First-principles data

Compound; System; Functional; Remark; Result
Au solute atom at the Σ9 (114) symmetric tilt grain boundary about the [1-10] axis in body-centred cubic Mo; solute coverage of one atom per 0.84 nm²; r²SCAN; not checked against measurements; free surface segregation energy E_seg (bulk Mo substitutional reference, as-cleaved solute site, exothermic negative) -2.26 eV
interfacial W at coincident Mo(110)/TiN(001); areal solute density 1/0.84 nm⁻², commensurate 12:10 surface cells, θ = 26.2°, ε(TiN) = -1.9%, -4.1%; r²SCAN; "not checked against measurements; an idealized interface, with no sites tried inside the TiN; the fracture surfaces are metastable"; solute free-surface segregation energy, Mo fracture surface vs bulk Mo substitutional site (negative if favourable) 0.01 eV